Calculated properties

At the BEEF-vdW level, In3NbS6 (Imm2) (compare: mixture) shows a formation energy in BEEF-vdW of -0.698 eV per atom, a spread of the formation energy over BEEF-vdW's ensemble of 0.088 eV per atom, a spread of the energy above the mixture of its competing phases of 18 meV per atom and a share of the ensemble in which it lies below the mixture of its competing phases of 29 %.
At the BEEF-vdW level, Zr5O3 (C2) (compare: mixture) shows a formation energy in BEEF-vdW of -1.981 eV per atom, a spread of the formation energy over BEEF-vdW's ensemble of 0.188 eV per atom, a spread of the energy above the mixture of its competing phases of 12 meV per atom and a share of the ensemble in which it lies below the mixture of its competing phases of 1 %.
At the BEEF-vdW level, orthorhombic MnFeSi5 (Cmcm, #63) (compare: mixture) shows a formation energy in BEEF-vdW of -0.245 eV per atom, a spread of the formation energy over BEEF-vdW's ensemble of 0.176 eV per atom, a spread of the energy above the mixture of its competing phases of 20 meV per atom and a share of the ensemble in which it lies below the mixture of its competing phases of 0.00 %.